First-principles data

When BaSr5S2Se4 [Cm, #8] is calculated with DFT-PBEsol (remark: doubtful), the me* is 0.39 m0.

We ran r2SCAN+D3(BJ) on CaZn2 [Imma, #74] (remark: doubtful: it includes the strain energy of another functional's geometry) and found that its enthalpy of formation is -0.3 eV atom⁻¹. Measurements on it find a formation enthalpy of -22.5 kcal/mol (298 K).

We ran DFT (r2SCAN) on SrAuZnSi2 [F222, #22] and found that its electronic density of states near the Fermi level (within about 0.4 eV) is 0.224 states/eV per atom.

We ran DFT-PBEsol on Cr2MoRh6Pt3 [C2/m, #12] and found that its magnetic moment is 0.3 μB per atom.

When WGe2 (tungsten digermanide) [I4/mmm, #139] ((001) plane strained biaxially by -1%) is calculated with DFT (r2SCAN), the mean atomic volume is 15 Å^3/atom.

When BaIn2Ga2 [I4/mmm, #139] ((110) plane strained biaxially by +3.6%) is calculated with OFR2, the mean atomic volume is 26 Å^3/atom.

When Sr2ZnGa3 [Pmm2, #25] is calculated with mBEEF (remark: doubtful: it includes the strain energy of another functional's geometry), the enthalpy of formation is -0.5 eV atom⁻¹.

We ran DFT-PBEsol on Ta3Zr2CN4 [P3m1, #156] (lattice fixed to that of Ta3Nb2CN4) and found that its phonon contribution to the basal-plane electrical resistivity at 300 K is 22.17 uOhm cm, its e-ph coupling constant is 0.423 and its electronic mean free path at T = 300 K is 4.300 nm.